[r2SCAN+rVV10] non-crystalline SiO2 with 4.1 F atoms per square nanometre, ligand transfer F* + SiCl2(CH3)2 → Cl* + SiFCl(CH3)2, which hands Cl to a top Si atom (originally bonded to 3 O and 1 F), cell area 1.45 nm² (remark: one patch of a glass that a learned potential made): Cl-Si distance at the transition state (a bond that the reaction forms) = 2.15 Å, Si-F distance at the transition state (a bond that the reaction forms) = 1.90 Å, Si-Cl distance at the transition state (a bond that the reaction breaks) = 2.42 Å, F-Si distance at the transition state (a bond that the reaction breaks) = 1.92 Å, lower bound on the transition state's imaginary frequency = 118 cm-1